{"compound": "cubic Mn4PtCo3", "space_group": "Im-3m", "method": "MS0", "net magnetic moment μ [μB/atom]": 2.15}
{"compound": "rhombohedral ZnPt2Ba2", "space_group": "R-3m", "system": "cell parameters taken from Ba2Rh2Zn", "method": "DFT (PBEsol)", "D(E) averaged from about 0.2 eV below to about 0.2 eV above EF [states/eV per atom]": 0.530}
{"compound": "InGa2Al2P5", "space_group": "I-4m2", "method": "DFT (r2SCAN)", "remark": "without LO-TO splitting", "ω_max(Γ) [cm⁻¹]": 456}
{"compound": "trigonal Ga6PAs5", "space_group": "P3m1", "method": "DFT (LDA)", "remark": "doubtful: it includes the strain energy of another functional's geometry", "ΔHf [eV per atom]": -0.32}
{"compound": "monoclinic CdPbBaO2Br2", "space_group": "Cm", "method": "hybrid DFT (HSE06)", "ΔHf [eV per atom]": -1.68}
{"compound": "ScZrNi4Al2", "space_group": "P-6m2", "method": "HSE12s+SOC", "volume per atom [Å3/atom]": 14.3}
{"compound": "rhombohedral Cd4SSe2Te", "space_group": "R3m", "method": "PET-MAD-S 1.6 (machine-learned potential)", "second-order elastic constant C44 [GPa]": 31.27, "ν_VRH": 0.305, "longitudinal sound speed in the polycrystalline material [km/s]": 3.854, "polycrystalline shear wave velocity [km/s]": 2.043, "θD from elastic constants [K]": 237.5}
{"compound": "cubic Hf4GeC3", "space_group": "Pm-3m", "method": "hybrid DFT (HSE06)", "remark": "doubtful: it includes the strain energy of another functional's geometry", "mixing enthalpy with respect to Fm-3m HfC and Fm-3m HfGe [meV atom⁻¹]": 420.5}
{"compound": "rhombohedral ScCsC2S6", "space_group": "R-3", "method": "WC", "conduction-band effective mass [m₀]": 0.69}
{"compound": "orthorhombic Sn5Si3", "space_group": "Amm2", "method": "MACE-MPA-0 (machine-learned potential)", "volume per atom [Å3/atom]": 29.2}
{"compound": "rhombohedral HfCdO3", "space_group": "R-3", "method": "r2SCAN+D3(BJ)", "ε(0)": 14.8}
{"compound": "rhombohedral Ta2BaAs2O11", "space_group": "R-3m", "system": "+2.4% (11-20) biaxial strain", "method": "PET-MAD-S 1.6 (machine-learned potential)", "volume per atom [Å3/atom]": 16.1}
{"compound": "1T-TiSe2", "method": "HSE12+SOC", "D(E) averaged from about 0.4 eV below to about 0.4 eV above EF [states/eV per atom]": 0.145}
{"compound": "6H-CdI2", "space_group": "P3m1", "method": "r2SCAN+D3(BJ)", "remark": "without LO-TO splitting", "ω_max(Γ) [cm⁻¹]": 150}
{"compound": "hexagonal Al5Ru", "space_group": "P-62m", "method": "DFT (r2SCAN)", "volume per atom [Å3/atom]": 14.6}
{"compound": "orthorhombic InAgNi", "space_group": "Imma", "method": "DFT (r2SCAN)", "D(E) averaged from about 0.2 eV below to about 0.2 eV above EF [states/eV per atom]": 0.428, "unscreened plasma energy averaged over polarisation directions [eV]": 3.408, "direction-averaged ρλ [10⁻¹⁶ Ω m²]": 21.95}
{"compound": "monoclinic InFeAg2O4", "space_group": "C2/m", "method": "DFT (PBEsol)", "ΔHf [eV per atom]": -0.91}
{"compound": "SrIn5Pd2", "space_group": "Immm", "method": "r2SCAN+D3(BJ)", "D(E) averaged from about 0.4 eV below to about 0.4 eV above EF [states/eV per atom]": 0.319}
{"compound": "cubic Zr3TaC4", "space_group": "Pm-3m", "method": "DFT (r2SCAN)", "volume per atom [Å3/atom]": 12.5}
{"compound": "trigonal Cd4Mg2S3Se3", "space_group": "P3m1", "method": "r2SCAN0", "calculated E_gap [eV]": 2.98}
{"compound": "tetragonal Ti4Sc4SiGe3", "space_group": "I4mm", "method": "PET-OMat-S (machine-learned potential)", "G_VRH [GPa]": 52.60, "aggregate Young's modulus Y (VRH) [GPa]": 133.1, "maximum phonon frequency at Γ (simulation cell) [cm⁻¹]": 314.1, "mixing enthalpy with respect to P4/nmm ScTiSi and P4/nmm ScTiGe [meV atom⁻¹]": 0.358, "ν_VRH": 0.266, "longitudinal sound speed in the polycrystalline material [km/s]": 5.980}
{"compound": "trigonal W2NbHfN4", "space_group": "P3m1", "method": "DFT (PBEsol)", "softest optical mode frequency at q = 0 (negative if unstable) [cm⁻¹]": 62.78}
{"compound": "orthorhombic CuSiSO2", "space_group": "Pmc21", "method": "r2SCAN+SOC", "remark": "doubtful: it includes the strain energy of another functional's geometry", "mixing enthalpy with respect to Pmma CuSiO3 and Pmma CuSiS3 [meV atom⁻¹]": 58.09}
{"compound": "rhombohedral ScLa4", "space_group": "R-3m", "method": "DFT (r2SCAN)", "D(E) averaged from about 0.2 eV below to about 0.2 eV above EF [states/eV per atom]": 1.501}